Computed values

crystal & system & method & remark & Ir–H bond length [Å] & Ir–O bond length [Å] & minimum bond distance r_min(Ir–Ir) [Å] & longest Ir–Ir bond length [Å] \\
\hline
(2×2) phase of fcc-site O on Ir(111) at 1/4 ML coverage & surface Ir atom (bonded to H, O and 9 Ir; 1.2 Å below the adsorbate-free surface's top heavy atom; one of 2 alike) beside reacted SiH4 (split into SiH2 (on Ir and O) and 2 × H (on Ir)), surface concentration Γ = 0.98 nm⁻² & r2SCAN+rVV10 & other products may be lower & 1.87 & 2.05 & 2.66 & 2.79 \\